Simulation summary

- an O vacancy near the interface of amorphous Al2O3 on ZnO(11-20), 2.3 Å into the ZnO from interface 1, total charge +1, reaction: H in the O vacancy → the vacancy + H on a nearby anion: HISS + transition-state theory with a kT/h prefactor (remark: one path at one site in one model; the products have a lower arrangement; not checked against measurements) log10 of the zero-point-corrected reverse rate per second (at 125 °C) 8.0, log10 of the zero-point-corrected reverse rate per second (at 400 °C) 10.2
- gas-phase dissociative electron attachment e⁻ + AlBr3(OMe2) → AlBr3⁻ + Me2O: ωB97M-V//ωB97X-D3(BJ) (remark: not checked against measurements) thermochemical threshold energy at 0 K -0.08 eV
- gas-phase negative ion formation via e⁻ + AlFCl2 → AlCl2⁻ + F: CCSD(T)//ωB97X-D3(BJ) (remark: not checked against measurements) thermochemical threshold energy at 0 K 4.32 eV
- quartz (silicon(IV) oxide) (No. 154), Nb-for-Si substitution (NbSi), ground-state configuration in each charge state: hybrid DFT (HSE06) (remark: the supercell may bias an open shell's anisotropy; not checked against measurements) change in formation energy at a hydrostatic volume change of -1.5% (charge -1, Fermi level at the valence band top) 68 meV, change in formation energy at a hydrostatic volume change of +1.5% (charge -1, Fermi level at the valence band top) -68 meV, change in formation energy at -2% biaxial strain in the (001) plane (charge -1, Fermi level at the valence band top) 155 meV, change in formation energy at +2% biaxial strain in the (001) plane (charge -1, Fermi level at the valence band top) -200 meV, change in formation energy at -1% strain under uniaxial stress along [100] in the most favourable orientation (charge -1, Fermi level at the valence band top) 7 meV, change in formation energy at +1% strain under uniaxial stress along [100] in the most favourable orientation (charge -1, Fermi level at the valence band top) -72 meV
- wurtzite-type AlN with magnesium substituted on 25% and molybdenum on 8.33% of the cation sites, fully relaxed Al32Mg12Mo4N48 supercell, one special quasi-random structure: r2SCAN+rVV10 volume per cation site 22.39 Å³, c/a ratio 1.572, mean internal parameter u 0.3849
- hydroxylated α-Al2O3(0001), with 15.3 bridging OH per nm², reaction O-H* + RuCp2 → O-Ru(C5H5)* + CpH (first ligand exchange), 1.37 nm² cell: r2SCAN+rVV10 (remark: not checked against measurements; includes a rearrangement after desorption) desorption energy of the gaseous product -0.83 eV
- Si (Fd-3m), interstitial S at the 30° Shockley partial, Burgers vector 1/6⟨112⟩, line along ⟨110⟩, glide plane (111), core structure: glide set, with its core atoms paired along the line, one defect per 15.4 Å of line: HSE06 on r2SCAN geometries (remark: not checked against measurements) most stable charge state (at the core, Fermi level at mid-gap) 0.00 e, most stable charge state (in the bulk, Fermi level at mid-gap) 0.00 e
- perovskite-type SrSnO3, space group 62 (Pnma), zero-stress equilibrium geometry: r2SCAN+rVV10 (remark: not checked against measurements) mean bond length of Sr 2.672 Å, effective coordination number of Sr 8.4, mean bond length of Sn 2.057 Å, effective coordination number of Sn 6
- gas-phase dissociative ionization e⁻ + InCl3(NMe3) → InCl2(NMe3) + Cl⁺ + 2 e⁻: r2SCAN-D4//ωB97X-D3(BJ) (remark: not checked against measurements) thermochemical threshold energy at 0 K 17.03 eV
- clean TiN(100) surface with an adsorbed In_3 cluster, adsorption only, no surface reaction: RPBE (remark: the same calculation in r2SCAN+rVV10 missed its lab check; the program warned about an electronic state) energy of the heaped or upright form less the flat-lying form 0.53 eV
- the gas-phase dissociative ionization e⁻ + SnCl2(OH2) → SnCl(OH2) + Cl⁺ + 2 e⁻: CCSD(T)//ωB97X-D3(BJ) (remark: not checked against measurements) thermochemical threshold energy at 0 K 17.05 eV
- one Y atom on a free-standing octahedral (1T) SnS2 monolayer missing one S atom from its upper face: RPBE on r2SCAN+rVV10 geometries (remark: the same calculation in r2SCAN+rVV10 missed its lab check) binding energy (at its deepest site, against the free atom, positive if bound) 7.23 eV, energy relative to the free atom (at the transition state for passing through) -5.13 eV, energy relative to an adatom on the pristine sheet (at its deepest site) -2.00 eV, energy relative to an adatom on the pristine sheet (at the transition state for passing through) 0.10 eV